Calculations on NaYS2 [R-3m, No. 166] with BLYP (remark: doubtful: it includes the strain energy of another functional's geometry) yield an enthalpy of formation of -2.03 eV per atom.
Calculations on Cs2GeCS [P-6m2, No. 187] with MACE-MPA-0 (machine-learned potential) yield an enthalpy of formation of 0.40 eV per atom.
With PET-MAD-S 1.6 (machine-learned potential), we obtain for MgZnAsCl [P3m1] (remark: doubtful: it includes the strain energy of another functional's geometry) an enthalpy of formation of -0.90 eV per atom.
With PBE, we obtain for Sn6Ge3Si5 [Cm, No. 8] an enthalpy of formation of 0.12 eV per atom.
Calculations on a sheet of Sn2Ge2Se3Te [Pm] (1 layer) with optB88-vdW (remark: doubtful: it includes the strain energy of another functional's geometry) yield an enthalpy of formation of -0.27 eV per atom.
With PBEsol, we obtain for ordered YTa0.5Nb0.5O4 [P1, No. 1] an enthalpy of formation of -3.27 eV per atom.
Calculations on PdAuCuSn2 [P3m1, No. 156] with PBEsol yield an enthalpy of formation of -0.23 eV per atom.
With LDA, we obtain for Na6SiTe [P-6m2, No. 187] (remark: doubtful: it includes the strain energy of another functional's geometry) an enthalpy of formation of -0.26 eV per atom.
With PET-OMat-S (machine-learned potential), we obtain for Ag6Pb6Au2BiSb [Amm2, No. 38] an enthalpy of formation of 0.06 eV per atom.
Calculations on ScAlO3 [R32, No. 155] with PBEsol yield an enthalpy of formation of -3.45 eV per atom.
With PBEsol, we obtain for YNiAl [P-62m] an enthalpy of formation of -0.61 eV per atom.
Calculations on ordered PbS0.5Te0.5 [R-3m, No. 166] with SevenNet-l3i5 (machine-learned potential) yield an enthalpy of formation of -0.47 eV per atom.